Computed values

Ti(OH)3Br + H2O → Ti(OH)4 + HBr TS (protolysis, gas phase), singlet path by ωB97X-D3(BJ) → breaking Ti–Br bond length 3.42 Å, MBO(Ti–Br) for the breaking bond 0.15, breaking H–O bond length 1.32 Å, MBO(H–O) for the breaking bond 0.30, incipient Ti–O bond distance 1.92 Å, Mayer bond index for the forming Ti-O bond 0.71